DFT results

1. Ni2TiSc (P4/mmm): a calculation of the electrons' pair interaction (RPA screening on LDA's bands, with Morel-Anderson retardation) effective Coulomb repulsion μ* at a phonon energy scale of 25 meV 0.13